## Si4CGe3 in #38, neutral F interstitial (F_i), relative to the pure elements, supercell of 32 atoms
PET-MAD-S 1.6 (machine-learned potential) results
formation energy: -3.72 eV

## AlCu in P4/mmm, neutral H interstitial, 32-atom cell, Al-rich
r²SCAN results
formation energy: 1.21 eV

## CaF2 in Fm-3m, neutral O interstitial, 24-atom cell, Ca-rich
GGA-PBE results
formation energy: 3.38 eV

## ThRhAl in #157, neutral B interstitial (B_i), relative to the pure elements, supercell of 27 atoms
PET-MAD-S 1.6 (machine-learned potential) results
formation energy: 1.38 eV

## Al2AsP in #156, neutral Al-on-P antisite (Al_P) (site 1 of 2), relative to the pure elements, supercell of 32 atoms
r²SCAN results
remark: doubtful: it includes the strain energy of another functional's geometry
formation energy: 4.61 eV

## CoNiSi4 in #123, neutral Ni vacancy defect (v_Ni), -2% biaxial (001) strain, 24-atom supercell, elemental reference states
r²SCAN results
remark: doubtful: it includes the strain energy of another functional's geometry
formation energy: 2.89 eV

## CdAs2O6 in #162, neutral O interstitial (O_i), relative to the pure elements, supercell of 27 atoms
LDA results
remark: doubtful: it includes the strain energy of another functional's geometry
formation energy: 1.52 eV

## Si3CGe2 in #156, neutral Si-on-C antisite (Si_C), relative to the pure elements, supercell of 24 atoms
SevenNet-l3i5 (machine-learned potential) results
formation energy: -0.71 eV

## WO3 in Pm-3m, neutral H interstitial, 32-atom cell, W-rich
LDA results
remark: doubtful: it includes the strain energy of another functional's geometry
formation energy: 2.25 eV

## antifluorite Mg2Sn in Fm-3m, neutral Mg vacancy, 24-atom cell, Sn-rich
GGA-PBE results
remark: doubtful
formation energy: 0.85 eV

## NbWAl6 in P4/mmm, neutral Nb vacancy, 32-atom cell, from the pure elements
LDA results
remark: doubtful: it includes the strain energy of another functional's geometry
formation energy: 2.41 eV

## LiAg2 in #10, neutral Li vacancy defect (v_Li), 24-atom supercell, Li-rich conditions
r²SCAN results
remark: doubtful: it includes the strain energy of another functional's geometry
formation energy: 0.92 eV

## Ga4Se3S in #156, neutral H interstitial (H_i), relative to the pure elements, supercell of 32 atoms
PBE+D3 results
remark: doubtful: it includes the strain energy of another functional's geometry
formation energy: 1.47 eV

## fcc Pt, neutral N interstitial (N_i), relative to the pure elements, supercell of 27 atoms
rev-vdW-DF2 results
remark: doubtful: it includes the strain energy of another functional's geometry
formation energy: 2.89 eV

## HfZrS3Te in #156, neutral S vacancy defect (v_S) (site 2 of 3), relative to the pure elements, supercell of 24 atoms
optB88-vdW results
remark: doubtful: it includes the strain energy of another functional's geometry
formation energy: 4.21 eV

## TaNbS3Se in #156, neutral C interstitial (C_i), relative to the pure elements, supercell of 24 atoms
optB88-vdW results
remark: doubtful: it includes the strain energy of another functional's geometry
formation energy: 3.31 eV

## In2GaN3 in P3m1, neutral N vacancy (site 1 of 6), 36-atom cell, from the pure elements
GGA-PBE results
remark: doubtful: it includes the strain energy of another functional's geometry
formation energy: 0.90 eV

## Mo6IrCu in #123, neutral Ir-on-Mo antisite (Ir_Mo) (next to 4 Cu and 8 Mo), relative to the pure elements, supercell of 32 atoms
r²SCAN results
remark: doubtful: it includes the strain energy of another functional's geometry
formation energy: -0.79 eV

## AlGaN2 in #166, neutral N vacancy defect (v_N), relative to the pure elements, supercell of 28 atoms
GGA-PBE results
formation energy: 3.75 eV

## NaAg2 in #227, neutral Na vacancy defect (v_Na), 24-atom supercell, Na-rich conditions
LAK results
remark: doubtful: it includes the strain energy of another functional's geometry
formation energy: 0.60 eV

## WAl12 in #204, neutral Al vacancy defect (v_Al), 26-atom supercell, Al-rich conditions
GGA-PBEsol results
formation energy: 1.82 eV

## HfMoN2 in #187, neutral Mo vacancy defect (v_Mo), relative to the pure elements, supercell of 36 atoms
GGA-PBEsol results
remark: doubtful: it includes the strain energy of another functional's geometry
formation energy: -0.16 eV

## rock salt TiN in #225, neutral Ti vacancy defect (v_Ti), 32-atom supercell, Ti-rich conditions
PET-MAD-S 1.6 (machine-learned potential) results
formation energy: 3.27 eV

## TaNb2C3 in #10, neutral H interstitial (H_i), relative to the pure elements, supercell of 24 atoms
r²SCAN results
formation energy: 1.84 eV

## Zr3N4 in #220, neutral Li interstitial (Li_i), 28-atom supercell, Zr-rich conditions
r²SCAN results
formation energy: 0.93 eV

## CuGa5Se8 in #111, neutral Cu-on-Ga antisite (Cu_Ga) (site 2 of 2), relative to the pure elements, supercell of 28 atoms
MACE-MPA-0 (machine-learned potential) results
formation energy: 1.27 eV

## SiGe7 in #111, neutral Ge-on-Si antisite (Ge_Si), biaxially strained by -1.5% in the (001) plane, supercell of 32 atoms, germanium-rich
r²SCAN results
remark: doubtful: it includes the strain energy of another functional's geometry
formation energy: 0.02 eV

## NbSiP in P4/nmm, neutral P vacancy, 24-atom cell, from the pure elements
GGA-PBEsol results
formation energy: 2.81 eV

## InGaAl2O6 in #8, neutral Al vacancy defect (v_Al) (site 2 of 2), relative to the pure elements, supercell of 30 atoms
MACE-MPA-0 (machine-learned potential) results
remark: doubtful: it relaxed to a cell whose proportions differ from the given one's by over 8%
formation energy: 11.16 eV

## cubic Ag2O, neutral H interstitial (H_i), 24-atom supercell, O-rich conditions
RPBE results
remark: doubtful: it includes the strain energy of another functional's geometry
formation energy: -0.02 eV

## HfPtBi in #107, neutral Hf interstitial (Hf_i), relative to the pure elements, supercell of 27 atoms
GGA-PBE results
formation energy: 2.09 eV

## wurtzite CdTe, neutral Cd vacancy defect (v_Cd), 36-atom supercell, Te-rich conditions
AM05 results
remark: doubtful: it includes the strain energy of another functional's geometry
formation energy: 1.60 eV